First-principles data

[HSE06 ΔSCF on r2SCAN+rVV10 geometries] hydroxylated (001) face of monoclinic-phase HfO2 bearing 7.6 bridging OH groups per square nanometer, Cl atom (bonded to Mo, and to Hf of the surface; accepting an H bond from O) of intact adsorbed MoO2Cl2, surface concentration Γ = 0.95 nm⁻² (remark: not checked against measurements): core-level Cl 2p3/2 binding-energy shift (relative to Cl bonded to Mo in gaseous MoO2Cl2) = -3.03 eV
[PBEsol ΔSCF on r2SCAN+rVV10 geometries] (101) surface of α-cristobalite SiO2 with a single-silanol density of 4.9 nm⁻², Cl atom (bonded to Ta; Cl-Ta 2.35 Å; one of 4 alike) of intact adsorbed TaCl5, surface concentration Γ = 0.61 nm⁻² (remark: not checked against measurements): core-level Cl 2p3/2 binding-energy shift (relative to Cl bonded to Ta in gaseous TaCl5, a mean over 5 such atoms) = -1.24 eV
[PBEsol ΔSCF on r2SCAN+rVV10 geometries] bare GaN(10-10), Cl atom (bonded to Si, and to Ga of the surface) of intact adsorbed SiMe3Cl, coverage 1.01 per nm² (remark: not checked against measurements; at best metastable, as a reacted form is lower): core-level Cl 2p3/2 binding-energy shift (relative to Cl bonded to Si in gaseous SiMe3Cl) = 0.01 eV
[RPBE ΔSCF on r2SCAN+rVV10 geometries] bare Ru(0001) surface, Cl atom (bonded to 3 Ru of the surface) of the adsorbed product of the step SiCl4 → SiCl3* + Cl*, surface concentration Γ = 0.99 nm⁻² (remark: not checked against measurements; the product may have lower forms): core-level Cl 2p3/2 binding-energy shift (relative to Cl bonded to Si in gaseous SiCl4, after adding the adsorbate-free surface's work function) = -2.81 eV